Computed values

HSE06+D3(BJ) run on Bi1 In3 Te6 [P2_1/m, No. 11], ultrathin sheet, layer count 2 finished: calculated smallest direct gap = 0.824 eV
vdW-DF3-opt1 run on BaCaZnBi2 [Cmc21], (100) surface, 7.1 Å film finished: calculated smallest direct gap = 0.316 eV
hybrid DFT (HSE06) run on CaAl2Te4, (100) film, about 12 Å thick (on the ordered crystal's own axes), with S for the outermost Te finished: calculated smallest direct gap = 2.745 eV
sX-LDA run on RbKMgH4 [I4mm], (100) surface, 4.1 Å film finished: calculated smallest direct gap = 3.201 eV
r2SCAN+D3(BJ) run on Bi2 Ga1 Sb3 Te9 [Cm, No. 8], ultrathin sheet, 1 layer thick finished: calculated smallest direct gap = 0.674 eV
HISS run on Ge1 N1 Sr2 Zn1 [P2_1/m, No. 11], (010) facet, 7.5 Å slab (remark: doubtful) finished: calculated smallest direct gap = 0.303 eV
HISS run on I5 In1 Tl4, (010) surface slab, t ≈ 10 Å, outermost In atoms replaced with Na finished: calculated smallest direct gap = 2.729 eV
HISS run on F4 Nb1 O1 Tl1 [C2, No. 5] finished: calculated smallest direct gap = 5.808 eV
HSE06@PBE run on thallium arsenic selenide [R3m, No. 160] finished: calculated smallest direct gap = 1.195 eV [measured: band gap = 1.3 eV]
hybrid DFT (HSE06) run on Au1 I7 Pb2 [P-1, No. 2], (100) facet, 12.9 Å slab finished: calculated smallest direct gap = 1.755 eV
HSE03 run on Cd1 Fr1 I3 [C2/m, No. 12], (001) facet, 6.1 Å slab finished: calculated smallest direct gap = 4.203 eV
HISS+SOC run on Cs1 H6 K1 Si1 [F-43m, No. 216], (110) facet, 5.7 Å slab finished: calculated smallest direct gap = 3.683 eV